DFT results

DFT (PBEsol) run on CdHg3S2Te2 (space group No. 160), +2% strain along [1-100], no Poisson relaxation finished: strain-induced change in total energy = 2.246 meV atom⁻¹, axial stress under uniaxial loading (tensile positive) = 1.323 GPa
MACE-MPA-0 (machine-learned potential) run on CdSr2O3 (space group No. 15) finished: formation energy per atom = -2.29 eV per atom